Within r2SCAN+rVV10, wurtzite AlN co-doped with Ca (8.33% of cation sites) and Si (8.33% of cation sites) (stress-free, one quasi-random Al40Ca4Si4N48 cell, single domain) (remark: not checked against measurements) is found to have an e33 of 1.52 C/m², an e31 of -0.53 C/m², an e15 of -0.37 C/m² and an e31,eff of a substrate-clamped thin film of -1.04 C/m².
the reaction GaCl2(NH3)(g) + e⁻ → GaCl(NH3)⁻(g, weakly bound fragment complex) + Cl(g) was studied in CCSD(T)//ωB97X-D3(BJ) (remark: not checked against measurements), where its 0 K thermochemical threshold energy equals 2.52 eV.
Within RPBE, NiSi (nickel monosilicide) (Pnma, orthorhombic) (MnP-type structure, axes b < a < c, in biaxial tension in (100), equal strains in the plane, free along its normal) (remark: not checked against measurements; not well converged with the k-mesh, so an early peak may not be real) is found to have a first-peak true stress of the perfect crystal in biaxial tension of 11.5 GPa and a nominal equibiaxial strain at the stress maximum of 7 %.
Within r²SCAN, Mg-on-Ga substitution at the As-core perfect 60° dislocation of GaAs (gallium arsenide) (F-43m, cubic) (Burgers vector 1/2⟨110⟩, line along ⟨110⟩, glide plane (111), core structure: glide set, with a 5/7 ring and a single period, one defect per 16.0 Å of line) (remark: this method missed its lab check in Si; includes the potential of a charged line, which depends on the cell) is found to have a binding energy to the dislocation (positive = attractive) at a Fermi level 0.16 eV above the VBM of 0.94 eV and a binding energy to the dislocation (positive = attractive) at a Fermi level 0.72 eV above the VBM of 0.72 eV.
Within PBEsol, Co at the Σ9 (114)[1-10] symmetric tilt grain boundary in bcc W (substituting for W, 1.17 solute atoms per nm²) (remark: the functionals differ on the solute's moment) is found to have a magnetic moment of the Co solute of 0.00 μ_B.
Within r2SCAN+rVV10 + harmonic transition-state theory on rescaled rev-vdW-DF2 geometries and vibrations, C penetration into Rh(100) (1.7 C atoms/nm², from its most stable site on the surface to that up to 2.15 Å deep) is found to have a log10 of the rate coefficient in 1/s at 200 °C of -8.3, a log10 of the rate coefficient in 1/s at 300 °C of -4.6 and a log10 of the rate coefficient in 1/s at 400 °C of -2.0.
Within r2SCAN + defect scattering theory, Vac_Nb in Al3Nb (niobium trialuminide) (I4/mmm, tetragonal) (D022 structure) (remark: not checked against measurements; only the initial slope, as a whole at.% may add far less) is found to have an average residual resistivity per at.% over crystal directions, dilute limit of 101 μΩ cm per at.%, a specific residual resistivity along the a axis (dilute limit) of 114 μΩ cm per at.% and a Δρ0,c per at.% in the dilute limit of 74.0 μΩ cm per at.%.
Within r2SCAN+rVV10, AlEt3 adsorbed on Si0.5Ge0.5(100), with OH on each dimer's Si and H on its Ge, on alternate sides of the row (coverage 0.82 per nm², reacted: split into AlC4H11O (with OH from the surface, unbound) and C2H5 (on Si), 1 Al-C bond opened) (remark: not checked against measurements; one random arrangement of the alloy; counts from the monomer, though the vapour can be largely dimers; other products may be lower) is found to have an adsorption energy with surface reaction, referenced to the gas-phase molecule (exothermic negative) of -1.69 eV.
Within r²SCAN, an O atom (bonded to 1 In and 2 Ga at 1.81 to 2.07 Å) in low-density amorphous InGaZnO4 (4.75 g/cm³) (defect-free, quenched sample 4) (remark: such values missed their lab check; a learned potential made the glass) is found to have a nuclear quadrupole coupling constant C_Q of ¹⁷O of 6.03 MHz and an asymmetry ηQ of the quadrupole coupling tensor of 0.05.
The reaction BuPO3H2 → O2P(OH)Bu* + H* (by O-H scission; BuPO3H2 = butylphosphonic acid) on clean Mo(110) (1.12 nm² cell) was studied in r2SCAN+rVV10 (remark: not checked against measurements), where its reaction energy before product desorption, relative to the separated reactants, with the surface annealed equals -3.90 eV.
Within (RPA+rSE)@PBEsol//r2SCAN+rVV10, the reaction HCl(g) → HCl(surface, split or whole) on initially bare bixbyite Y2O3(111), after adsorbing 0.5 HCl per nm² (1.94 nm² cell) (remark: not checked against measurements; rSE may overbind here) is found to have an average ΔE of reaction over the coverage range from zero to the present coverage of -3.30 eV.
AlMeCl2 adsorbed on bare cubic TaN(100), distorted (coverage 0.65 per nm², intact) was studied in r2SCAN+rVV10 (remark: the thin slab distorts; the surface is metastable, as it has a lower form), where its adsorption-induced deformation energy of the surface equals 0.45 eV, its adsorbate distortion energy equals 0.88 eV, its E_int between the deformed adsorbate and surface equals -4.53 eV and its dispersion component of the adsorption energy from the nonlocal correlation functional equals -0.46 eV.
Within HISS + transition-state theory with r2SCAN prefactors, interstitial H in amorphous In-Zn-O with an In/Zn atomic ratio of 1/3 (remark: a learned potential made the glass; the activation energy is too high, to judge by measurements) is found to have a std. dev. over samples of the defect's diffusion activation energy, q = +1, 100–400 °C of 0.17 eV.
Within PBEsol at r2SCAN's lattice, the (H_i–Cl_C) defect complex in 4H-silicon carbide (P63mc, hexagonal) (4H polytype, charge 0, Cs symmetry, local vibrational mode: the 3rd highest of 3, a bend or wag of H across its bond to Si) is found to have a harmonic frequency of 1376 cm^-1.
Within HSE06 on r2SCAN geometries, an added Sc atom in a-Si3N4 (mean over cells' lowest sites) (remark: not checked against measurements; a learned potential made the glass; the guest binds to a flaw of the glass in some cells; charge or spin leaves the guest in some cells) is found to have a (0/+) defect level above the top of the valence band of 2.89 eV.
tBuNH2 adsorbed on bare TiN(100) (coverage 0.86 per nm², intact) was studied in vdW-DF2, where its length of the shortest adsorbate-to-surface N-Ti bond equals 2.41 Å.
The (H_i–S_O) defect complex in baddeleyite-type hafnium oxide (charge -1, at a 3-fold site of O, C1 symmetry) was studied in HSE06 at r2SCAN's lattice, where its shortest H–Hf bond length at the defect equals 1.914 Å.
θ-CuGa2 was studied in r2SCAN + Boltzmann transport with electron-phonon scattering (remark: this method missed its lab check on Hall coefficients for a constant mean free path), where its ordinary low-field Hall coefficient RH for B ∥ a at 295 K (negative for electrons) equals -1.14 ×10⁻¹⁰ m³/C, its low-field ordinary Hall coeff. (295 K, B ∥ c, n-type negative) equals -0.034 ×10⁻¹⁰ m³/C, its orientation-averaged normal Hall coefficient at 295 K (low field, negative for n-type conduction) equals -0.769 ×10⁻¹⁰ m³/C and its 295 K Hall mobility calculated from directional means (phonon scattering only) equals 11 cm²/Vs.
Within CCSD(T)//ωB97X-D3(BJ), gaseous Mg(NH2)(OiPr) (name: amido(isopropoxo)magnesium) (remark: not checked against measurements) is found to have an IP_vert of 8.90 eV, an adiabatic ionization energy of 8.63 eV, an adiabatic electron affinity of 0.35 eV and a VDE (anion) of 0.98 eV.
Within r²SCAN, Ga-substituted Zn0.67Mg0.33O in the zinc blende structure, 12.5% of cation sites, charge-balanced by empty cation sites (6.25% of cation sites) (stress-free, one quasi-random Zn23Mg16Ga6O48 cell) (remark: the same calculation in HSE06 missed its lab check) is found to have a computed band gap (counting any defect levels) of 1.6 eV.
(Mn_MoV_Te) pair in suspended monolayer 2H-MoTe2 was studied in r2SCAN+rVV10 + SOC (remark: such values missed their lab check), where its (0/+) defect level above the top of the valence band equals 0.00 eV, its donor ionization energy (0/+) equals 1.04 eV, its Fermi-level position of the +1/0 charge-state transition, with the vacuum level as zero equals -4.95 eV, its acceptor ionization energy (-/0) equals 0.48 eV, its (-/0) defect level below the bottom of the conduction band equals 0.56 eV and its Fermi-level position of the 0/-1 charge-state transition, with the vacuum level as zero equals -4.46 eV.
Within PBEsol (partly with r2SCAN force constants) + T-matrix and Boltzmann transport, S_O in α-alumina (R-3c, rhombohedral) (neutral, averaged over directions) (remark: the same calculation in r2SCAN missed its lab check) is found to have a critical defect density nc for a 10% loss of lattice thermal conductivity (LTC) at 300 K of 6.1e+19 cm^-3.
cleavage of hydrogen from surface-bound AlH(CH3), with Al(CH3) and H both staying adsorbed, on θ-CuAl2(001) terminated by aluminum was studied in r2SCAN+rVV10//rev-vdW-DF2 (remark: this method puts whole depositions too far uphill), where its reaction energy with each species adsorbed separately equals 0.33 eV.
The band of the O-H stretch of hydrogen-bonded OH bonded to Si (mixed with the N-H stretch of hydrogen-bonded NH bonded to two Si; the lower in wavenumber of 2 such; one mode per cell) on amorphous Si2N2O with 1.7 NH2, 3.4 OH and 3.4 NH per nm² (1.2 nm² cell) was studied in rev-vdW-DF2 (remark: one small patch, and a learned potential made the glass), where its mean length of the bonds involved in the stretch equals 0.986 Å.